First-principles data

compound	symmetry	functional	remark	highest phonon frequency as q → 0 including the nonanalytic term [cm⁻¹]
rhombohedral As3 Sn4	R3̄m	revPBE+D3	the same as without the splitting, since it is a metal in revPBE+D3	170
sulvanite Cu₃VS₄	P4̄3m	r²SCAN0	-	486
cubic caesium silver bismuth bromide	Fm3̄m	r²SCAN+rVV10	-	183
tetragonal copper(II) metaarsenite	P4₂/mbc	PBE+D3	-	741